Calculated properties

Crystal, Space group, Functional, Result, expt.
body-centered cubic W, -, PBE, bulk modulus 305 GPa, bulk modulus 310 GPa (soft)
PbK2F6, "Fm-3m, #225", HSE06@PBE, calculated band gap 5.50 eV, -